First-principles data

Within HISS, a native aluminum interstitial (Al_{i}) in alpha-Al2O3 [R-3c, no. 167] (N↑ − N↓ equivalent to 1 μB at q = 0 and 0 μB at q = -1, higher-lying local minimum at q = 0) (remark: such values missed their lab check) is found to have a vertical photoionization energy (electron release from charge -1) of 3.08 eV and a vertical emission energy if radiative (hole capture at charge -1) of 6.37 eV. A silicon substitutional on hafnium neighboring a tungsten substitutional on hafnium (SiHf–WHf) in m-HfO2 (charge +1, spin 1/2, about C1 symmetry, nucleus: W with 7 O at 1.91 to 2.22 Å, part of the defect and with the most spin) was studied in hybrid DFT (HSE06) (remark: transition-metal guests' couplings missed their lab check; much of the isotropic part may be the PAW potential's error; the PAW potential made test molecules' isotropic parts too large; the orbital term is left out, and may be large; the isotropic part lacks core polarization; in a test radical the isotropic part was over 25% off the all-electron value), where its principal ¹⁸³W hyperfine value (smallest in size) equals -134 MHz, its principal ¹⁸³W hyperfine value (middle in size) equals -144 MHz and its principal ¹⁸³W hyperfine value (largest in size) equals -245 MHz. Within r2SCAN-D4/SMD//B3LYP-D4 with 12 explicit outer waters, the aqueous deprotonation with ligand loss [La(C6H6O7)(H2O)7]⁺ → [La(C6H5O7)(H2O)6] + H2O + H⁺ (ligand, in any protonation state: citrate) (remark: the same calculation in ωB97M-V/SMD missed its lab check; the method's mean absolute error on like measurements is 2.6 log units) is found to have a pKa at 25 °C of -1.7. Within rev-vdW-DF2, the reaction SiI3OC(CH3)(CHC(CH3)(O))* → SiI2OC(CH3)(CHC(CH3)(O))* + I* on Ni/Si-terminated NiSi(010) (axes b < a < c) (remark: not checked against measurements; a lower, chelated state may have been missed) is found to have a reaction energy (each species adsorbed separately) of -1.52 eV. Within r2SCAN+rVV10//rev-vdW-DF2, the surface reaction Ir(CH2CHCH2)(CO)3_ads → Ir(CH2CCH2)(CO)3_ads + H_ads on Ir(111) with 3.1 × 10¹⁴ cm⁻² of preadsorbed CH2CHCH2 (slab area 1.61 × 10⁻¹⁴ cm² per cell) (remark: the same calculation in rev-vdW-DF2 missed its lab check on clean surfaces' barriers; a bond is so stretched that an adsorbate may be little more than its pieces; a ligand is bound by another atom than usual; the barrier may be far too high, as the path may not begin at the reactant's lowest pose) is found to have an activation barrier from the adsorbed reactant of 0.36 eV. Within DFT (PBEsol), diffusion of the Si self-interstitial along the coincidence interface of tetragonal MoSi2(110) with Ta-terminated WC-type TaN(0001) (matched at 4:9 surface cells, rotated by 0.1°, TaN strained by 2.8% and 2.5%) (remark: the same calculation in r2SCAN missed its lab check; an idealized interface) is found to have a segregation energy from the same defect in bulk MoSi2 (negative if bound) of -1.97 eV. A C atom (bonded to 3 H and C) of intact adsorbed EtCOOH on clean anatase TiO2(101) (θ = 0.86 nm⁻²) was studied in r2SCAN ΔSCF on r2SCAN+rVV10 geometries, where its core-level C 1s binding energy (from the vacuum level of the adsorbate-free surface, calibrated to one measured line) equals 290.52 eV. Within RPBE//r2SCAN+rVV10, the reaction 1/2 O2(g) → O(surface) on 4H-SiC(000-1), with one H on each top C atom, after adsorbing 6.1 O per nm² (0.98 nm² cell) (remark: r2SCAN+rVV10 missed its lab check on metals; a rebuilt layer, which a real surface needn't reach; on the hexagonally stacked one of this polytype's two terraces; this coverage is unstable against its neighbours, or a lower structure was missed) is found to have a mean reaction energy (from zero up to this coverage) of -2.01 eV and a mean reaction energy (from 2.0 per nm² up to this coverage) of -2.17 eV. B on Si's site next to O on N's site in β-Si3N4 [P63/m] (on the N site with 3 Si neighbours at a mean 1.74 Å, net spin 1 μB at charge -1 and 0 μB at charge -2, in a metastable form at charge -1) was studied in DD-r2SCAN (remark: one charge is never the lowest (negative U); the pair isn't bound at some charges), where its transition level above valence band (-1/-2) equals 4.80 eV and its transition level below conduction band (-1/-2) equals 2.15 eV. The band of the Si-O stretch of OH bonded to Si (mixed with the bend of OH bonded to Si; motion of the slab's own bonds; 5 modes per cell) at the reacting site after the step Hf-O-H* + AlMe3 → Hf-O-AlMe2* + CH4 (earlier: HfCl4 binds at O-H and loses Cl as HCl, then H2O replaces the grafted group's Cl with OH, releasing HCl (three times)) on alpha-cristobalite SiO2 (101) surface carrying 4.9 × 10¹⁴ single silanols/cm² (computational cell 1.6 nm² in area) was studied in r2SCAN+rVV10 (remark: the product may have lower forms), where its mean length of the stretching bonds equals 1.616 Å, its Cartesian force constant between the bond's two atoms (along the bond) equals 28.2 eV/Å² and its share of the named motion in the band equals 57 %. Disorder due to antisite defects in cubic Ni3Si [Pm-3m, no. 221] (Bragg–Williams S = 0.74 (1 perfect order, 0 complete disorder), ferromagnetic initial moments, no thermal vibrations, orientationally averaged, spin-up and spin-down channels conducting in parallel) was studied in PBEsol + Kubo-Greenwood (remark: not checked against measurements; spin mixing could raise it; unreliable and perhaps mostly an artifact, as the method gives even the perfect crystal a sizable resistivity; the host has few or slow carriers, so it may be off severalfold), where its residual resistivity equals 128 μΩ cm. Within B3LYP-D4/C-PCM, the breaking of the Si-O bond in a cluster model of SiO2, Si(OH)F2-OSiH3, on reaction with H3PO4 in the aqueous phase (1 extra explicit H2O, etchant concentration 1 mol/L, stepwise via adduct) (remark: this method missed its lab check) is found to have a Gibbs energy rise at 25 °C (between the two points that set ωB97M-V's barrier) of 49.4 kJ/mol. Within rev-vdW-DF2, the reaction Al(dmap)I* → Al(dmap)* + I* on Al-terminated Ni2Al3(10-11) (dmap: 1-dimethylamino-2-propoxide) is found to have a Al-I distance in the transition state (breaking bond) of 3.19 Å, a magnitude of the transition state's imaginary frequency (rigid slab) of 91 cm-1, a net Bader charge on the adsorbate in the transition state of -0.94 e and a zero-point correction to the forward barrier of -0.01 eV. Within optB86b-vdW on r2SCAN geometries, a bismuth substitutional on oxygen (BiO) in tetragonal IrO2 [P4_2/mnm, no. 136] (remark: not checked against measurements) is found to have a solution energy (against bulk Bi and O2) of 8.66 eV. AlCl3* + CuI* -> AlCl3I* + Cu* on Al/Cu-terminated η2 CuAl (001) (lattice parameters b < c < a) was studied in optB88-vdW//rev-vdW-DF2 (remark: this method puts whole depositions too far uphill), where its reaction energy (each species adsorbed separately) equals 0.59 eV. Within rev-vdW-DF2, adsorbed W(C6H6) reacting with adsorbed O to give adsorbed W and adsorbed cyclo[CH(O)CHCHCHCHCH] on W(110) (remark: this method puts whole depositions too far uphill; an adsorbate's ring lies on the surface, and has nearly left its metal) is found to have a reaction energy (each species adsorbed separately) of 1.80 eV. A scandium substitutional on hafnium neighboring an oxygen vacancy (ScHf–VO) in HfZrO4 [Pc, no. 7] (O site, 2 Hf + 1 Zr neighbours at a mean 2.11 Å, net moment 1 μB at charge 0 and 0 μB at charge -1, metastable form at charge -1) was studied in HISS (remark: such barriers missed their lab check, and real ones can be far lower), where its classical capture barrier from the configuration-coordinate curves (electron capture at charge 0) equals 0.06 eV and its Marcus capture barrier (electron capture at charge 0) equals 0.04 eV. Ni on Zr's site in monoclinic ZrO2 [P21/c] (charge +2, spin 1, about C1 symmetry, nucleus: O with 3 Zr at 2.03 to 2.21 Å, 2.79 Å from the atom with the most spin) was studied in r2SCAN on HSE06 geometries (remark: a lower, rearranged state exists; the sign means little, as η is near 1), where its quadrupole coupling eQVzz/h of ¹⁷O equals -1.33 MHz. Within TASK on r2SCAN geometries, the F-43m AlP host with oxygen incorporated at 1.56% of the phosphorus lattice positions (3.8×10²⁰ cm⁻³) (non-SOC calculation, ordered array of charge-neutral dopants, undoped r2SCAN cell parameters, dopant point group 3m) (remark: not checked against measurements) is found to have a shift on doping of the lowest level into which the conduction band edge splits (minority spin) of -0.087 eV, a spectral weight of the lowest level into which the conduction band edge splits (minority spin) of 28 %, a shift on doping of the second-lowest level into which the conduction band edge splits (minority spin) of 0.031 eV and a spectral weight of the second-lowest level into which the conduction band edge splits (minority spin) of 66 %. Y-doped GaN (P63mc, 2.78% of Ga sites substituted, 1.2×10²¹ cm⁻³) (periodically doped with neutral impurities, r2SCAN cell parameters from before doping, excluding SOC) was studied in HSE06 on r2SCAN geometries (remark: not checked against measurements), where its number of free carriers per dopant in the host's bands equals 0.00, its theoretical band gap of the undoped host equals 3.199 eV and its theoretical gap between the doped cell's filled and empty bands (at the sampled k-points) equals 3.284 eV. Within DFT (r2SCAN), an O atom (bonded to 3 Ga; 2.86 Å from the defect) at an O vacancy (charge 0; the missing O was bonded to 3 Ga; nearest metals Ga at 1.6 Å, Ga at 1.6 Å, Ga at 2.7 Å, Ga at 3.1 Å and Ga at 3.6 Å) in amorphous Ga2O3 (remark: such values missed their lab check; a learned potential made the glass) is found to have a quadrupole coupling C_Q of ¹⁷O of 6.08 MHz and a field-gradient asymmetry η of 0.32. a shorted FeCAP made of (111)-oriented Pca21 Hf0.5Zr0.5O2 and Ru(0001) electrodes (6 cation planes thick, ordered alloy, hcp Ru strained to fit the film, abrupt single-domain model, polarization counted from cubic fluorite, polarized from bottom to top, with one O vacancy just under cation plane 6 from the bottom (by its place in the cubic fluorite), on a site that is fourfold in the bulk, one per 45 Å², neutral cell, planes counted from the interface that the polarization points away from) was studied in r2SCAN+rVV10 (remark: not checked against measurements; the vacancy moved to another sort of site, and these values are for that one), where its out-of-plane polar cation-anion offset in cation plane 1 equals 0.16 Å, its out-of-plane polar cation-anion offset in cation plane 2 equals 0.19 Å, its out-of-plane polar cation-anion offset in cation plane 3 equals 0.18 Å, its out-of-plane polar cation-anion offset in cation plane 4 equals 0.19 Å, its out-of-plane polar cation-anion offset in cation plane 5 equals 0.18 Å and its out-of-plane polar cation-anion offset in cation plane 6 equals 0.33 Å. Within RPBE//rev-vdW-DF2, N2H4 on EtCp-precovered Ru(10-15) (1.8 EtCp/nm²) (slab area 1.69 × 10⁻¹⁴ cm² per cell) (remark: the same calculation in rev-vdW-DF2 missed its lab check on clean surfaces; the clean surface's cell may differ in width) is found to have a change in adsorption energy from the clean surface (positive if weaker) of 0.71 eV. Within DD-r2SCAN, a calcium substitutional on gallium neighboring a sulfur substitutional on nitrogen (CaGa–SN) in hexagonal GaN (spin state with total moment 1 μB for defect charge +1 and 0 μB for defect charge 0) (remark: such values missed their lab check) is found to have an emission width at 0 K (electron capture at charge +1) of 0.42 eV. Within DFT (r2SCAN), a freestanding 2.4 nm (0001) film of hexagonal TaSi2 [P6_222, no. 180] (11-layer slab at 300 K, current in the [11-20] direction) (remark: not checked against measurements) is found to have a ballistic conductance per width (Fermi level shifted by -0.2 eV) of 13.4 G₀/nm, a ballistic conductance per width (Fermi level shifted by -0.1 eV) of 13.8 G₀/nm, a ballistic conductance per width (Fermi level shifted by +0.1 eV) of 12.0 G₀/nm and a ballistic conductance per width (Fermi level shifted by +0.2 eV) of 11.9 G₀/nm. Within ωB97M-V//ωB97X-D3(BJ), the gas-phase ion-pair formation e⁻ + Si(NMe2)(OH) → Si(OH)⁻ + NMe2⁺ (rearranged) + e⁻ (remark: not checked against measurements) is found to have a thermochemical threshold energy at 0 K of 9.49 eV. Within optB88-vdW//rev-vdW-DF2, the reaction Si3H8* → SiH3SiH2SiH2* + H* on Si-terminated tetragonal MoSi2(112) precovered with 3.6 (Cp) per nm² (slab area 1.65 × 10⁻¹⁴ cm² per cell) (remark: not checked against measurements; the layer rearranges into a higher form than its reference, and a lower one may exist; the search may have missed a lower arrangement of the layer) is found to have a reaction energy (each species adsorbed separately) of 0.02 eV. Within rev-vdW-DF2, 5 Ti(CH3)Cl3(g) + 3 SiCl4(g) + 16 H2(g) → Ti5Si3(s) + 5 CH4(g) + 27 HCl(g) (remark: this method missed its lab check, putting depositions too far uphill) is found to have an electronic reaction energy of 17.30 eV, a reaction free energy with each gas at 1 bar (200 °C) of 12.70 eV, a reaction free energy with each gas at 1 bar (300 °C) of 11.62 eV and a reaction free energy with each gas at 1 bar (400 °C) of 10.58 eV. Within DD-RSH-CAM, a sodium substitutional on antimony (NaSb) in orthorhombic Sb2S3 (Wyckoff position 4c, coordinated by 6 S at an average distance of 2.84 Å) is found to have a transition level above valence band (+2/0) of 0.34 eV and a transition level below conduction band (+2/0) of 1.47 eV. Mn at the Ir(111)/TiN(001) coincidence interface (Γ = 1/1.02 atoms/nm², 16:11 interface supercell, twisted by 4.3°, TiN lattice strained 3.6% and 0.3%) was studied in DFT (r2SCAN) (remark: this method missed its lab check; an idealized interface, with no sites tried inside the TiN), where its Rice-Wang change in the work of separation per solute atom (negative if embrittling) (solute on the Ir fracture surface) equals -0.09 eV and its change in the work of separation per area (solute on the Ir fracture surface) equals -0.01 J/m². Within DFT (r2SCAN), an O vacancy close to an interface in the HfO2:La/SiO2/Si(001) stack (0.3 Å into the amorphous SiO2 from interface 3, the second interface of SiO2 with HfO2, total charge 0, reaction: the O vacancy + H2 → 2 H on its cations) (remark: one path at one site in one model; only H's modes are counted; not checked against measurements) is found to have a zero-point correction to the forward barrier (with hydrogen) of -0.025 eV, a zero-point correction to the forward barrier (with deuterium) of -0.018 eV, a zero-point correction to the reverse barrier (with hydrogen) of -0.040 eV, a zero-point correction to the reverse barrier (with deuterium) of -0.028 eV, a zero-point correction to the reaction energy (with hydrogen) of 0.015 eV and a zero-point correction to the reaction energy (with deuterium) of 0.011 eV. Within harmonic transition-state theory on r2SCAN+rVV10//rev-vdW-DF2, the reaction Co(acac)2* → Co(CH3C(O)CHC(CH2)O)(acac)* + H* on Co/Si-terminated CoSi(100) precovered with 2.6 N(CH3)2 per nm² (1.56 nm² cell, acac: acetylacetonate) (remark: the same calculation in rev-vdW-DF2 missed its lab check on clean surfaces' barriers; the energy of spin polarization is rev-vdW-DF2's; the slab's lower magnetic state isn't used; may be too fast, as any rise to the separated fragments isn't counted; may be off by tenths of an eV, from the treatment of spin; may be bound too weakly, as this method favours another spin) is found to have a log10 of the forward rate constant in s⁻¹ (200 °C) of 4.7, a log10 of the forward rate constant in s⁻¹ (300 °C) of 5.9 and a log10 of the forward rate constant in s⁻¹ (400 °C) of 6.8.